PbSe₅Sn₄ (space group I4/m, no. 87) (at 8 GPa) was studied in LDA (remark: without LO-TO splitting), where its highest-frequency Γ mode without LO–TO splitting equals 158 cm-1.

Within r2SCAN, AlCSc₃ (space group P6₃/mmc, no. 194) is found to have a computed energy band gap of 0.00 eV.

Within r2SCAN, ordered Mg₀.₇₅Zn₀.₂₅O (space group C2/m, no. 12) (at 3 GPa) is found to have a mean atomic volume of 9.2 A^3/atom.

Within PBEsol, Al5AsSb4 (space group Imm2) (remark: doubtful) is found to have an orientationally averaged electronic relative permittivity εr,∞ of 11.62, a direction-averaged lattice contribution to the thermal conductivity at 300 K of 24.84 W/mK, an orientation-averaged phonon thermal conductivity at 300 K for isotopically pure material of 25.18 W/mK and a static refractive index n(0) averaged over directions of 3.409.

As measured, GaAs0.5P0.5 (alloy, F-43m) has a thermal conductivity of 0.14 W/(cm K) (polycrystal, 273 K, Te-, Se- or Si-doped, n = 2-4e18 cm-3). Within PBEsol, ordered GaAs₀.₅P₀.₅ (space group P-4m2, no. 115) (3 + 3 superlattice) is found to have a direction-averaged lattice contribution to the thermal conductivity at 300 K of 28.22 W/mK, a 300 K lattice thermal conductivity (LTC) transverse to the c axis of 31.73 W/mK, a c-axis lattice thermal conductivity at 300 K of 21.20 W/mK and an orientation-averaged phonon thermal conductivity at 300 K for isotopically pure material of 28.89 W/mK.

indium monoselenide (InSe) (space group C2/m, no. 12) was studied in r2SCAN+rVV10, where its mean atomic volume equals 29.2 A^3/atom.

AlAu₂GaZr₂ (space group P-6m2, no. 187) was studied in PBEsol, where its ρ0λ within the basal plane equals 28.82 10⁻¹⁶ Ω m², its ρ0λ along c equals 4.912 10⁻¹⁶ Ω m², its Voigt-Reuss-Hill Poisson ratio ν_VRH equals 0.312, its longitudinal sound speed in the polycrystalline material equals 4.546 km/s, its isotropic aggregate VS equals 2.375 km/s and its elastic Debye temperature θD equals 302.9 K.

Within HSE06+D3(BJ), Ga₃Se₂Te (space group Cm, no. 8) is found to have a mean atomic volume of 25.4 A^3/atom.

Within CHGNet 0.3.0+D3(BJ) (machine-learned potential), 2H-tin disulfide (+1.6% biaxial strain in the (10-10) plane) is found to have a lowest ω_opt(Γ) (< 0 if imaginary) of 134.0 cm-1.

Ca₃Cl₃SSe₂Tl₃ (space group Cm, no. 8) was studied in rVV10, where its mean atomic volume equals 29.2 A^3/atom.

Nb3PtN (space group Pmmm) was studied in MACE-MPA-0 (machine-learned potential), where its lowest ω_opt(Γ) (< 0 if imaginary) equals 72.92 cm-1.

Within r2SCAN, Ce₃CrN (space group Pm-3m, no. 221) is found to have a magnetic moment per atom of 1.34 μ_B/atom.